Task: estimate the PBEsol+D3(BJ) result for the (111) surface of cubic SrF2 (Fm-3m) (16.9 Å film).
Answer: electron affinity 1.39 eV

Task: estimate the LDA result for Pb replacing Pt in tetragonal PtNiSi₂ (#99) (Pb doping level: 12.5%).
Answer: density of states within about 0.4 eV of the Fermi level 0.399 states/eV per atom